DFT results

We ran SOGGA11 on Mn3ReGa4Si4 in No. 107 and found that its mixing energy relative to ReGaSi and MnGaSi in the P4/nmm structure is 10.25 meV/atom.